Task: estimate the PBEsol result for KCdSb [P63/mmc].
Answer: formation energy -0.4 eV per atom

Task: estimate the TASK result for Ca₂MoSeO₈ [#82] (remark: doubtful).
Answer: mean electron effective mass 7.28 electron masses